Calculated properties

Formula & Symmetry & System & Theory & Median mean free path of heat-carrying phonons [nm] & κ-weighted median phonon speed [km/s] & Median phonon lifetime (heat-carrying modes) [ps] \\
\hline
AgCuPSe4 & I-4, no. 82 & at 300 K & r2SCAN+rVV10 & 11 & 1.5 & 7.1 \\
La3AuGeSe7 & P63 & at 300 K & r2SCAN+rVV10 & 37 & 1.9 & 20 \\
Mg2V2O7 & P-1 & at 300 K & DFT (r2SCAN) & 7.0 & 3.0 & 2.2 \\
CuPtGaO4 & Imma, no. 74 & at 300 K & DFT (r2SCAN) & 55 & 2.6 & 17 \\
PtGeS4 & C2/m, no. 12 & at 300 K & r2SCAN+rVV10 & 92 & 3.2 & 25 \\
SrTaAsO6 & P312, no. 149 & at 300 K & DFT (r2SCAN) & 24 & 2.6 & 9.2 \\
SrCa5S6 & C2/m & at 600 K & DFT (r2SCAN) & 21 & 3.3 & 6.2 \\
Cd2Zn2Te3Se & C2, no. 5 & at 300 K & r2SCAN+rVV10 & 110 & 1.9 & 59 \\
AgScTe2 & P-421m, no. 113 & at 300 K & r2SCAN+rVV10 & 21 & 1.6 & 11 \\
GaAl3N4 & Cm, no. 8 & at 300 K & DFT (r2SCAN) & 570 & 5.1 & 93 \\
Mg2Rh3O8 & C2/m, no. 12 & at 300 K & DFT (r2SCAN) & 32 & 3.1 & 9.5 \\
CuIrF6 & P-1, no. 2 & at 600 K & DFT (r2SCAN) & 8.6 & 2.5 & 3.3 \\
chalcopyrite CdGeAs2 & - & at 600 K & r2SCAN+rVV10 & 87 & 2.2 & 35 \\
Mn2AlCr3Se8 & R-3m & at 300 K & DFT (r2SCAN) & 100 & 2.4 & 37 \\
O3-KCrS2 & - & at 600 K & DFT (r2SCAN) & 11 & 3.0 & 3.3 \\
Ca6Ni5O15 & P21 & at 600 K & r2SCAN+U & 8.9 & 3.4 & 2.5 \\
ZrCoBi & F-43m & at 600 K & DFT (r2SCAN) & 28 & 2.4 & 11 \\
NaTl2CrF6 & Fm-3m & at 300 K & r2SCAN+U & 11 & 1.5 & 7.6 \\
Sr2GaGeN & P21/m & at 300 K & DFT (r2SCAN) & 31 & 2.4 & 12 \\
CuZn2MnS4 & I-42m, no. 121 & at 300 K & DFT (r2SCAN) & 190 & 2.6 & 73 \\
CaB4S7 & Pmn21, no. 31 & at 300 K & DFT (r2SCAN) & 5.9 & 2.4 & 2.7 \\
AgCuAl2Te4 & I-4, no. 82 & at 600 K & r2SCAN+rVV10 & 58 & 1.8 & 26 \\
V3O7 & C2/c, no. 15 & at 600 K & r2SCAN+U & 6.3 & 2.8 & 2.5 \\
AlSbO4 & I41md & at 300 K & DFT (r2SCAN) & 84 & 4.2 & 17 \\
YO2 & P-1 & at 300 K & DFT (r2SCAN) & 29 & 3.3 & 7.4 \\
LaBiO3 & Pnma, no. 62 & at 300 K & DFT (r2SCAN) & 11 & 1.8 & 7.0 \\
Sr3PbNiO6 & R-3c, no. 167 & at 300 K & r2SCAN+U & 35 & 2.8 & 10 \\
Sr2AgSbO6 & P21/c, no. 14 & at 600 K & DFT (r2SCAN) & 9.6 & 2.7 & 3.1 \\
Ac4O2S3F2 & P-3m1, no. 164 & at 300 K & DFT (r2SCAN) & 24 & 2.2 & 12 \\
AlTe & P63/mmc, no. 194 & at 300 K & r2SCAN+rVV10 & 100 & 1.9 & 48 \\
InGeSe3 & P-31m, no. 162 & at 600 K & r2SCAN+rVV10 & 24 & 2.3 & 8.6 \\
Bi2SnTe4 & R-3m & at 300 K & r2SCAN+rVV10 & 14 & 1.2 & 12 \\